InGa2AlSb4 (space group Pmm2) by TPSS (remark: doubtful: the gap is so narrow that the bands may be inverted) => CBM effective mass 0.02 m₀
Sn3Ge3N8 (space group Pm) by HSE06@PBE => computed minimum direct energy gap 1.737 eV
fcc iron by r2SCAN (remark: not the ground state) => DOS within ~0.2 eV of E_F 0.812 states/eV per atom, Fermi velocity averaged over the Fermi surface 4.357 10⁵ m/s, spin polarization near the Fermi level -68.31 %, maximum local spin moment 2.865 μB; vs experimental value: ordered moment = 0.7 μB (γ (fcc), for Fe, approximate, metastable γ-Fe at low temperature)
CuNi4GaSe8 (space group F-43m), +0.75% equibiaxial strain in (110) by PBE => DOS within ~0.4 eV of E_F 0.588 states/eV per atom